{"formula": "beryllium selenide", "sg": "P63/mmc, no. 194", "xc": "r²SCAN", "average electron effective mass [m_0]": 0.38}
{"formula": "Ca2GeSe3", "sg": "Immm, no. 71", "xc": "r²SCAN+rVV10", "average electron effective mass [m_0]": 0.17}
{"formula": "WMnSrBaO6", "sg": "F-43m, no. 216", "xc": "r²SCAN+U", "average electron effective mass [m_0]": 1.80}
{"formula": "La2SiAt2", "sg": "P-3m1, no. 164", "xc": "r²SCAN+rVV10", "average electron effective mass [m_0]": 0.40}
{"formula": "NbHgBr6", "sg": "C2/m, no. 12", "xc": "r²SCAN+rVV10", "average electron effective mass [m_0]": 3.00}
{"formula": "AgRb4Br5", "sg": "I4, no. 79", "xc": "r²SCAN+rVV10", "average electron effective mass [m_0]": 0.41}
{"formula": "RuCaCs2H6", "sg": "P-3m1, no. 164", "xc": "r²SCAN", "average electron effective mass [m_0]": 0.62}
{"formula": "CsDySe2O8", "sg": "P-3, no. 147", "xc": "r²SCAN", "average electron effective mass [m_0]": 0.63}